alpha-quartz SiO2, interstitial H atom adjacent to a vacant O site, net spin 1 μB at charge 0 and 0 μB at charge -1, in a metastable form at charge 0
functional: DD-r²SCAN
remark: one charge is never the lowest (negative U); other motions may carry the capture; the carrier moves to other atoms on the way, and a lower barrier may exist; one vibration describes it poorly; such barriers missed their lab check, and real ones can be far lower
Marcus capture barrier (hole capture at charge -1): 1.91 eV

rutile GeO2, Ni substituting for Ge, charge -1, spin 1/2, about D2h symmetry, nucleus: O with 2 Ge at 1.81 Å and 1 Ni at 2.00 Å, 2.0 Å from the atom with the most spin, mean of 2 alike
functional: r²SCAN on HSE06 geometries
remark: in a test radical the isotropic part was over 25% off the all-electron value
isotropic ¹⁷O hyperfine coupling a: -94.4 MHz
axial ¹⁷O hyperfine coupling b (A∥ = a + 2b): -12.0 MHz

surface reaction AlH(CH3)2* → Al(CH3)2* + H* over NiAl(110) (Al/Ni termination) at an iPr-amd coverage of 1.2 per nm², 1.64 nm² cell, iPr-amd: N,N'-diisopropylacetamidinate
functional: RPBE//rev-vdW-DF2
remark: this method puts whole depositions too far uphill
reaction energy (each species adsorbed separately): -0.12 eV

monoclinic ZrO2 [P21/c], Y substituting for Zr, net spin 2 μB at charge +1 and 1 μB at charge 0, in a metastable form at charge +1
functional: HISS
remark: the same atoms are lower as another defect
mass-weighted displacement ΔQ between the charge states (+1/0): 2.69 amu^½ Å
largest displacement of an atom between the charge states (+1/0): 0.17 Å